{"formula": "LaMnNiSi2", "sg": "I-4m2", "xc": "r2SCAN", "C_abs/V of a small sphere in water (400–700 nm) [μm²/μm³]": 15, "C_abs/V of a small sphere in water (700–1350 nm) [μm²/μm³]": 6.4}
{"formula": "CsBiZnTe3", "sg": "Cmcm", "xc": "r2SCAN shifted to the HSE06 gap with spin–orbit coupling", "theoretical absorption threshold measured from the band-gap energy [eV]": 0.20, "energy at which direct absorption first reaches 10 per micrometre [eV]": 1.31, "direct optical absorption coefficient α at λ = 589 nm [per μm]": 35, "limiting efficiency of a 0.5-micrometre-thick solar cell based on the direct absorption spectrum [%]": 15.2}
{"formula": "La₆CS₅", "sg": "C2/m, monoclinic", "xc": "r2SCAN", "number of electrons in occupied 5d states per La atom": 2.0, "number of electrons in occupied 4f states per La atom": 0.2, "normalized first moment of the occupied La 4f projected density of states about EF [eV]": -2.52, "number of electrons in occupied 2p states per C atom": 3.2, "normalized first moment of the occupied C 2p projected density of states about EF [eV]": -1.73, "number of electrons in occupied 3p states per S atom": 4.5}
{"formula": "SrCl2F8", "sg": "I422", "xc": "r2SCAN with spin–orbit coupling", "magnitude of the valence-band spin splitting [meV]": 3, "spin-orbit-induced spin splitting in the conduction band [meV]": 0.00}